First-principles data

crystal & system & theory & remark & result \\
\hline
clean TiN(100) surface & reaction Hf(OtBu)4 → C16H35HfO4* + H* (by C-H scission, with the H going to the surface's N; Hf(OtBu)4 = tetrakis(tert-butoxo)hafnium), in-plane cell area 1.78 nm² & r2SCAN+rVV10 & the product is barely a minimum & r(H–N) for the bond formed, product structure 1.06 Å \\
methylated amorphous SiO2 (a model of SiOCH), with 2.8 Si-CH3 and 1.4 OH per nm², carrying the product of O-H* + Mo(PhEt)2 → O-Mo(PhEt)(PhEt·H)* & reaction Mo(PhEt)(PhEt·H)* + H2 → MoH(PhEt)* + PhEt·H2, 1.45 nm² surface unit cell, gas-phase pressure of 10 Pa & transition-state theory on optB88-vdW//r2SCAN+rVV10 & not checked against measurements; a lower path may exist; one patch of a glass that a learned potential made; the precursor's own reaction is doubtful; the slab may have a lower form & Arrhenius activation energy E_a with the adsorbed state as initial state, T = 250 °C 0.95 eV; log10 k_fwd (k_fwd in s⁻¹, adsorbed reactant) at 250 °C 1.2; log10(k_rev/s⁻¹) at 250 °C 10.8; log10 of the reactive sticking coefficient at 250 °C -11.6 \\
amorphous HfO₂ with 6.7×10¹⁴ OH/cm² & reaction imidazole* → imidazole at a full inhibitor layer of imidazole (bound by imidazole + OH* → C3H3N2* + H2O; 3.3 per nm²), in-plane cell area 1.19 nm² & transition-state theory on optB88-vdW//r2SCAN+rVV10 & r2SCAN+rVV10 missed its lab check on layers' densities and losses; no saddle was found; one patch of a glass that a learned potential made; the loss may only thin the layer; with estimated vibrations & common logarithm of the net per-site reaction rate in s⁻¹ at 150 °C, competition from other reactions ignored -4.4; common logarithm of the net per-site reaction rate in s⁻¹ at 250 °C, competition from other reactions ignored -0.1; common logarithm of the net per-site reaction rate in s⁻¹ at 350 °C, competition from other reactions ignored 2.7; common logarithm of the net per-site reaction rate in s⁻¹ at 450 °C, competition from other reactions ignored 4.8 \\
clean (110) surface of tungsten & MoCl5 adsorbed on a full inhibitor layer of imidazole (bound by imidazole → C3H3N2* + ½ H2; 6.1 per nm²), less one molecule per cell,, in-plane cell area 1.48 nm² & transition-state theory on optB88-vdW//r2SCAN+rVV10 & not checked against measurements; each molecule is taken to wait as the bound ion; the adsorbed precursor is ionized, so this holds only at about one per cell; the inhibitors move aside, over an unknown barrier; with estimated vibrations & Arrhenius activation energy for molecular desorption (400 °C) 3.47 eV; log10 of the first-order rate constant for molecular desorption in s⁻¹ at 250 °C -16.6; log10 of the first-order rate constant for molecular desorption in s⁻¹ at 400 °C -9.1; log10 of the first-order rate constant for molecular desorption in s⁻¹ at 550 °C -4.4 \\
clean (0001) surface of ruthenium & reaction C9H22NO3Si* → C9H21NO3Si + H* at a full inhibitor layer of (3-aminopropyl)triethoxysilane (bound by APTES → SiC9H22NO3* + ½ H2; 1.3 per nm²), in-plane cell area 1.57 nm² & transition-state theory on rev-vdW-DF2//r2SCAN+rVV10 & r2SCAN+rVV10 missed its lab check on layers' densities and losses & Arrhenius E_a of the forward reaction at 250 °C 0.38 eV; log10 of the first-order rate constant of the forward reaction in s⁻¹ at 250 °C 9.7; log10(k_rev/s⁻¹) at 250 °C 5.9; Arrhenius activation energy for product desorption into the gas phase at 250 °C 3.06 eV; log10 of the desorption rate constant of the gaseous product in s⁻¹ at 250 °C -6.8 \\
bare Cu(111) & reaction TiBr4 → TiBr3* + Br* at a full inhibitor layer of butanethiol (bound by BuSH → C4H9S* + ½ H2; 6.1 per nm²), 1.48 nm² cell, gas at 10 Pa & transition-state theory on rev-vdW-DF2//r2SCAN+rVV10 & not checked against measurements; an inhibitor lifts off the surface, over an unknown barrier; from a constrained structure, not a true saddle; includes a rearrangement of the surface; the inhibitors move aside, over an unknown barrier; the top may be a constrained point on the way into the layer; with estimated vibrations & Arrhenius activation energy E_a with the adsorbed state as initial state, T = 400 °C 2.46 eV; log10 k_fwd (k_fwd in s⁻¹, adsorbed reactant) at 400 °C -6.2; log10 of the reactive sticking coefficient at 400 °C -20.3 \\